Compound; Space group; Case; Method; Remark; Result
GeSb₄S₇; #11; CB electrons; HSE06 + SOC; -; "thermopower S with 1e+18 carriers/cm³ at 900 K -585 uV/K; thermopower S with 1e+19 carriers/cm³ at 900 K -387 uV/K; thermopower S with 1e+20 carriers/cm³ at 900 K -196 uV/K; thermopower S with 1e+21 carriers/cm³ at 900 K -65 uV/K"
(NH4)2NaGaF6; Fm-3m; holes; r2SCAN + SOC; The holes are so heavy that they may hop rather than move in bands, which the calculation assumes; "thermopower S with 1e+18 carriers/cm³ at 900 K 916 uV/K; thermopower S with 1e+19 carriers/cm³ at 900 K 718 uV/K; thermopower S with 1e+20 carriers/cm³ at 900 K 520 uV/K; thermopower S with 1e+21 carriers/cm³ at 900 K 321 uV/K"
calcium gallium germanide (CaGaGe); #194; CB electrons; HSE06 + SOC; -; "thermopower S with 1e+18 carriers/cm³ at 900 K -43 uV/K; thermopower S with 1e+19 carriers/cm³ at 900 K -43 uV/K; thermopower S with 1e+20 carriers/cm³ at 900 K -44 uV/K; thermopower S with 1e+21 carriers/cm³ at 900 K -45 uV/K"
lead zinc fluoride (PbZnF₆); #148; CB electrons; HSE06 + SOC; -; "thermopower S with 1e+18 carriers/cm³ at 900 K -581 uV/K; thermopower S with 1e+19 carriers/cm³ at 900 K -384 uV/K; thermopower S with 1e+20 carriers/cm³ at 900 K -196 uV/K; thermopower S with 1e+21 carriers/cm³ at 900 K -61 uV/K"
Sr₂TeF₂; #139; positive charge carriers (holes); r2SCAN + SOC; -; "thermopower S with 1e+18 carriers/cm³ at 900 K 779 uV/K; thermopower S with 1e+19 carriers/cm³ at 900 K 581 uV/K; thermopower S with 1e+20 carriers/cm³ at 900 K 382 uV/K; thermopower S with 1e+21 carriers/cm³ at 900 K 184 uV/K"
AuSbO₃; #12; CB electrons; HSE06 + SOC; -; "thermopower S with 1e+18 carriers/cm³ at 900 K -158 uV/K; thermopower S with 1e+19 carriers/cm³ at 900 K -274 uV/K; thermopower S with 1e+20 carriers/cm³ at 900 K -155 uV/K"
lithium barium gallium sulfide (LiBa₂GaS₄); #11; CB electrons; r2SCAN + SOC; -; "thermopower S with 1e+18 carriers/cm³ at 900 K -553 uV/K; thermopower S with 1e+19 carriers/cm³ at 900 K -357 uV/K; thermopower S with 1e+20 carriers/cm³ at 900 K -173 uV/K"
Na2CdSnS4; I-4; holes; r2SCAN + SOC; -; "thermopower S with 1e+18 carriers/cm³ at 900 K 725 uV/K; thermopower S with 1e+19 carriers/cm³ at 900 K 527 uV/K; thermopower S with 1e+20 carriers/cm³ at 900 K 333 uV/K; thermopower S with 1e+21 carriers/cm³ at 900 K 160 uV/K"
CdCrO4; Cmcm; electrons; HSE06 + SOC; -; "thermopower S with 1e+18 carriers/cm³ at 900 K -811 uV/K; thermopower S with 1e+19 carriers/cm³ at 900 K -613 uV/K; thermopower S with 1e+20 carriers/cm³ at 900 K -415 uV/K; thermopower S with 1e+21 carriers/cm³ at 900 K -223 uV/K"
Sn2WO5; P21/c; holes; r2SCAN + SOC; -; "thermopower S with 1e+18 carriers/cm³ at 900 K 775 uV/K; thermopower S with 1e+19 carriers/cm³ at 900 K 577 uV/K; thermopower S with 1e+20 carriers/cm³ at 900 K 378 uV/K; thermopower S with 1e+21 carriers/cm³ at 900 K 179 uV/K"
ZrTiO4; P2/c; holes; r2SCAN + SOC; -; "thermopower S with 1e+18 carriers/cm³ at 900 K 866 uV/K; thermopower S with 1e+19 carriers/cm³ at 900 K 668 uV/K; thermopower S with 1e+20 carriers/cm³ at 900 K 470 uV/K; thermopower S with 1e+21 carriers/cm³ at 900 K 279 uV/K"
Ag₃PS₄ (silver thiophosphate); #31; positive charge carriers (holes); HSE06 + SOC; -; "thermopower S with 1e+18 carriers/cm³ at 900 K 678 uV/K; thermopower S with 1e+19 carriers/cm³ at 900 K 480 uV/K; thermopower S with 1e+20 carriers/cm³ at 900 K 287 uV/K; thermopower S with 1e+21 carriers/cm³ at 900 K 123 uV/K"
Sr3Te2S; P-3m1; holes; HSE06 + SOC; -; "thermopower S with 1e+18 carriers/cm³ at 900 K 570 uV/K; thermopower S with 1e+19 carriers/cm³ at 900 K 374 uV/K; thermopower S with 1e+20 carriers/cm³ at 900 K 194 uV/K; thermopower S with 1e+21 carriers/cm³ at 900 K 78 uV/K"
elpasolite YNaK₂F₆; -; CB electrons; r2SCAN + SOC; -; "thermopower S with 1e+18 carriers/cm³ at 900 K -562 uV/K; thermopower S with 1e+19 carriers/cm³ at 900 K -365 uV/K; thermopower S with 1e+20 carriers/cm³ at 900 K -178 uV/K"
Sr(BF₄)₂ (strontium tetrafluoroborate); #164; positive charge carriers (holes); r2SCAN + SOC; The holes are so heavy that they may hop rather than move in bands, which the calculation assumes; "thermopower S with 1e+18 carriers/cm³ at 900 K 915 uV/K; thermopower S with 1e+19 carriers/cm³ at 900 K 716 uV/K; thermopower S with 1e+20 carriers/cm³ at 900 K 518 uV/K; thermopower S with 1e+21 carriers/cm³ at 900 K 320 uV/K"
ZnSb₂F₈; #12; positive charge carriers (holes); HSE06 + SOC; -; "thermopower S with 1e+18 carriers/cm³ at 900 K 810 uV/K; thermopower S with 1e+19 carriers/cm³ at 900 K 611 uV/K; thermopower S with 1e+20 carriers/cm³ at 900 K 413 uV/K; thermopower S with 1e+21 carriers/cm³ at 900 K 214 uV/K"
Rb₂U₃O₁₄Te₂; #2; positive charge carriers (holes); HSE06 + SOC; -; "thermopower S with 1e+18 carriers/cm³ at 900 K 724 uV/K; thermopower S with 1e+19 carriers/cm³ at 900 K 526 uV/K; thermopower S with 1e+20 carriers/cm³ at 900 K 327 uV/K; thermopower S with 1e+21 carriers/cm³ at 900 K 124 uV/K"
Ca2As; I4/mmm; holes; HSE06 + SOC; -; "thermopower S with 1e+18 carriers/cm³ at 900 K -139 uV/K; thermopower S with 1e+19 carriers/cm³ at 900 K -110 uV/K; thermopower S with 1e+20 carriers/cm³ at 900 K 164 uV/K; thermopower S with 1e+21 carriers/cm³ at 900 K 153 uV/K"
CoAsS (cobalt sulfarsenide); #31; positive charge carriers (holes); r2SCAN + SOC; The undoped crystal's own electrons and holes change the coefficient by 10 μV/K or more up to 10¹⁹ per cm³ at 300 K, up to 10²⁰ at 600 K and up to 10²⁰ at 900 K, and the second set's often at heavier doping and lower temperature too. Those values hang on the gap, and on giving electrons and holes the same relaxation time. r2SCAN usually makes a gap too narrow. HSE06 gives these bands a gap of 0.78 eV; "thermopower S with 1e+18 carriers/cm³ at 900 K 16 uV/K; thermopower S with 1e+19 carriers/cm³ at 900 K 26 uV/K; thermopower S with 1e+20 carriers/cm³ at 900 K 97 uV/K; thermopower S with 1e+21 carriers/cm³ at 900 K 66 uV/K"
copper cadmium aluminum sulfide (CuCdAlS₃); #8; positive charge carriers (holes); r2SCAN + SOC; The undoped crystal's own electrons and holes change the coefficient by 10 μV/K or more up to 10¹⁸ per cm³ at 900 K, and the second set's often at heavier doping and lower temperature too. Those values hang on the gap, and on giving electrons and holes the same relaxation time. r2SCAN usually makes a gap too narrow. HSE06 gives these bands a gap of 1.93 eV; "thermopower S with 1e+18 carriers/cm³ at 900 K 649 uV/K; thermopower S with 1e+19 carriers/cm³ at 900 K 516 uV/K; thermopower S with 1e+20 carriers/cm³ at 900 K 319 uV/K; thermopower S with 1e+21 carriers/cm³ at 900 K 127 uV/K"
CaY2Te4; P2/m; electrons; r2SCAN + SOC; The undoped crystal's own electrons and holes change the coefficient by 10 μV/K or more up to 10¹⁹ per cm³ at 900 K, and the second set's often at heavier doping and lower temperature too. Those values hang on the gap, and on giving electrons and holes the same relaxation time. r2SCAN usually makes a gap too narrow. HSE06 gives these bands a gap of 0.90 eV; "thermopower S with 1e+18 carriers/cm³ at 900 K -278 uV/K; thermopower S with 1e+19 carriers/cm³ at 900 K -408 uV/K; thermopower S with 1e+20 carriers/cm³ at 900 K -236 uV/K; thermopower S with 1e+21 carriers/cm³ at 900 K -91 uV/K"
GeTa₂O₆; #9; positive charge carriers (holes); HSE06 + SOC; -; "thermopower S with 1e+18 carriers/cm³ at 900 K 749 uV/K; thermopower S with 1e+19 carriers/cm³ at 900 K 550 uV/K; thermopower S with 1e+20 carriers/cm³ at 900 K 352 uV/K; thermopower S with 1e+21 carriers/cm³ at 900 K 159 uV/K"
Ag₂Y₂TeSe₃; #8; CB electrons; r2SCAN + SOC; -; "thermopower S with 1e+18 carriers/cm³ at 900 K -593 uV/K; thermopower S with 1e+19 carriers/cm³ at 900 K -402 uV/K; thermopower S with 1e+20 carriers/cm³ at 900 K -222 uV/K; thermopower S with 1e+21 carriers/cm³ at 900 K -114 uV/K"
ytterbium gold antimonide (YbAuSb); #186; CB electrons; r2SCAN + SOC; The undoped crystal's own electrons and holes change the coefficient by 10 μV/K or more up to 10²¹ per cm³ at 300 K, up to 10²¹ at 600 K and up to 10²¹ at 900 K, and the second set's often at heavier doping and lower temperature too. Those values hang on the overlap, and on giving electrons and holes the same relaxation time. r2SCAN can close a real gap; "thermopower S with 1e+18 carriers/cm³ at 900 K -106 uV/K; thermopower S with 1e+19 carriers/cm³ at 900 K -106 uV/K; thermopower S with 1e+20 carriers/cm³ at 900 K -106 uV/K; thermopower S with 1e+21 carriers/cm³ at 900 K -96 uV/K"